First-principles data

Zn3CaO4 in Cm, No. 8, V_Zn, 2a site, fractional coordinates 0.24, 0, 0.89, growth limit where the defect forms most readily by r²SCAN with HSE06 band edges (remark: further charges may be stable) → formation energy with Fermi level at valence band top (charge +4) 2.20 eV, formation energy with Fermi level at valence band top (charge +3) 1.94 eV, formation energy with Fermi level at valence band top (charge +2) 2.20 eV, formation energy with Fermi level at valence band top (charge 0) 3.69 eV, formation energy with Fermi level at valence band top (charge -1) 4.65 eV, formation energy with Fermi level at valence band top (charge -2) 6.32 eV
beta-Si3N4, Ti_Si–Al_Si pair by HSE06 → binding energy (positive if they attract) (Al_Si(0) + Ti_Si(0) → Al_Si–Ti_Si(0)) -0.03 eV, binding energy (positive if they attract) (Al_Si(-1) + Ti_Si(0) → Al_Si–Ti_Si(-1)) 0.02 eV, binding energy (positive if they attract) (Al_Si(-1) + Ti_Si(-1) → Al_Si–Ti_Si(-2)) -0.69 eV